Simulation summary

An O atom (neighbours Zn at 2.01 Å (which has 4 O), In at 2.12 Å (5 O), In at 2.15 Å (5 O), In at 2.18 Å (5 O)) in amorphous InGaZnO_x (In/Ga/Zn molar ratio 3/1/1) (no defects, quench #6, broadening = 1 eV, energy calibrated to expt. ZnO peak) was studied in r2SCAN with a full core hole (remark: not checked against measurements; a learned potential made the glass), where its O K-edge absorption cross section at the 1st of 2 peaks equals 1.24 Mb and its O K-edge absorption cross section at the 2nd of 2 peaks equals 0.67 Mb.